Task: estimate the r2SCAN result for monoclinic ZnI2O6 in P21 (-1.5% isotropic strain within the (001) plane).
Answer: elastic strain energy 1.671 meV atom⁻¹ and mean in-plane stress (negative in compression) -0.944 GPa

Q: What does LDA give for ZrCl4 in P2/c (+2.4% uniaxial strain along [100])?
A: The elastic strain energy is 0.785 meV atom⁻¹ and the applied uniaxial stress (σ > 0 for tension) is 0.401 GPa.

Task: estimate the PET-OMat-S (machine-learned potential) result for a sheet of CoCl2 (+3.6% biaxial strain in its plane).
Answer: elastic strain energy 15.31 meV atom⁻¹ and average in-plane stress (tensile positive) 1.748 N/m

Q: What does rigid-ion Morse (force field) give for cubic BaSrZrSnO6 in F-43m (-0.8% isotropic strain within the (001) plane)?
A: The elastic strain energy is 2.093 meV atom⁻¹ and the mean in-plane stress (negative in compression) is -3.007 GPa.

Q: What does PBE+D3(BJ) give for trigonal In3GaSe2S2 in P3m1 (-3% isotropic strain within the (0001) plane)?
A: The elastic strain energy is 14.78 meV atom⁻¹ and the mean in-plane stress (negative in compression) is -3.056 GPa.

Q: What does Stillinger-Weber (force field) give for monoclinic Zn3CdS2SeTe in Cm (+1.5% isotropic strain within the (001) plane)?
A: The elastic strain energy is 4.378 meV atom⁻¹ and the mean in-plane stress (negative in compression) is 1.921 GPa.

Q: What does LDA give for orthorhombic Li4BaMgSi2 in Pmm2 (-3.6% equibiaxial strain in (100), other strain components zero)?
A: The elastic strain energy is 14.14 meV atom⁻¹ and the mean in-plane stress (negative in compression) is -3.465 GPa.

Q: What does EAM (force field) give for tetragonal TiCu in P4/nmm (-3% isotropic strain within the (001) plane)?
A: The elastic strain energy is 6.049 meV atom⁻¹ and the mean in-plane stress (negative in compression) is -2.002 GPa.